Computed values

According to r2SCAN+rVV10, ZnNiS2 (Pc) has a maximum magnetic moment on an individual atom of 1.32 μB, a saturation magnetization of 0.00 T and a min(E$_{non}$-FM) − E$_{FM}$ of -34.9 meV per magnetic atom.